Computed values

Sc5AsSe4 (space group Immm, no. 71), neutral Se-on-Sc antisite defect (SeSc) (site 2 of 3), cell size N_atoms = 30 by r²SCAN+D3(BJ)-ATM+SOC -> average DOS within approximately ±0.4 eV of the Fermi level 0.407 states/eV per atom
Ti6O7 (space group C2/m, no. 12) by GFN1-xTB (tight binding) -> average DOS within approximately ±0.4 eV of the Fermi level 1.270 states/eV per atom
MnPdAl2 (space group P4/mmm, no. 123), neutral Al-on-Mn antisite defect (AlMn), cell size N_atoms = 32 by MGGAC -> average DOS within approximately ±0.4 eV of the Fermi level 0.334 states/eV per atom, DOS spin polarization near EF -6.69 %, cell spin magnetic moment 21.5 μB, maximum site-projected spin moment 3.360 μB
Zr3Ti5N8 (space group R-3m, no. 166), O atom occupying a N lattice site (ON) (site 1 of 4), 12.5% O doping by LDA -> average DOS within approximately ±0.4 eV of the Fermi level 0.414 states/eV per atom
CoPtNi2Al4 (space group I4/mmm, no. 139), neutral Al vacancy (VAl), cell size N_atoms = 32 by LDA -> average DOS within approximately ±0.4 eV of the Fermi level 0.537 states/eV per atom, DOS spin polarization near EF -4.10 %, cell spin magnetic moment 2.145 μB, maximum site-projected spin moment 0.475 μB
Cs2Mo3As3 (space group P-6m2, no. 187), Pb atom occupying an As lattice site (PbAs) (site 2 of 2), sublattice concentration 1/12 by OFR2 -> average DOS within approximately ±0.4 eV of the Fermi level 0.543 states/eV per atom
Al5Ge (space group Cmmm, no. 65), neutral Ge-on-Al antisite defect (GeAl) (site 1 of 3), cell size N_atoms = 36 by r2SCAN -> average DOS within approximately ±0.4 eV of the Fermi level 0.373 states/eV per atom
Zr5FeSb3 (space group P63/mcm) by BEEF-vdW -> average DOS within approximately ±0.4 eV of the Fermi level 0.702 states/eV per atom, DOS spin polarization near EF -2.64 %, maximum site-projected spin moment 1.407 μB
SrNiSi3 (space group I4mm), Al substituting for Si (5-fold site), 1 in 27 by r²SCAN+SOC -> average DOS within approximately ±0.4 eV of the Fermi level 0.312 states/eV per atom
L12 AuCu3 (space group Pm-3m, no. 221) by LDA (VWN) -> average DOS within approximately ±0.4 eV of the Fermi level 0.293 states/eV per atom
C11b Cr2Al (space group I4/mmm, no. 139) by OFR2 -> average DOS within approximately ±0.4 eV of the Fermi level 0.736 states/eV per atom
Nb2Ta2VAl (space group C2/m) by mBEEF -> average DOS within approximately ±0.4 eV of the Fermi level 0.904 states/eV per atom, Nb2V3Al–Nb2Ta3Al mixing energy (R-3m endmembers as reference) -6.388 meV atom⁻¹
Ta2NbFe8Ga (space group P3m1, no. 156), neutral Fe vacancy (VFe) (site 3 of 4), cell size N_atoms = 36 by r2SCAN (remark: doubtful: the cells may be in different spin or electronic states, so their differences needn't come from the stated change) -> average DOS within approximately ±0.4 eV of the Fermi level 0.863 states/eV per atom, DOS spin polarization near EF -2.08 %, cell spin magnetic moment 9.931 μB, maximum site-projected spin moment 2.532 μB
Ru3P2 (space group P-3m1, no. 164), neutral P vacancy (VP), cell size N_atoms = 30 by r2SCAN -> average DOS within approximately ±0.4 eV of the Fermi level 0.605 states/eV per atom
Pd4Ag (space group R-3m, no. 166), neutral Ag vacancy (VAg), cell size N_atoms = 35 by r2SCAN -> average DOS within approximately ±0.4 eV of the Fermi level 1.422 states/eV per atom
MgSc4AgZn2 (space group R-3m, no. 166), Hg atom occupying an Ag lattice site (HgAg), 14.3% Hg doping by PBEsol -> average DOS within approximately ±0.4 eV of the Fermi level 0.921 states/eV per atom